- Li4TiOsO6 (space group #5): DFT-r2SCAN electron m* at 6° relative to [101] 14 m_0, electron effective mass along the b axis 15 m_0, electron m* at 5° relative to [10−1] 28 m_0
- Ba6Pt2Se (space group R3): DFT-r2SCAN modulus of rigidity 8.8 GPa, E-modulus 23.0 GPa, Poisson coefficient 0.30, density ρ 5.15 g/cc, hydrostatic bulk modulus 18.8 GPa, universal elastic anisotropy index 0.31
- La4RhBr5 (space group C2/m): r²SCAN+rVV10 volume per atom 31 Å³ per atom
- Ca2Pd2Pt4P (space group #139): DFT-r2SCAN reflectivity (450 nm) 51 %, reflectivity (550 nm) 48 %, reflectivity (633 nm) 51 %, reflectivity (650 nm) 51 %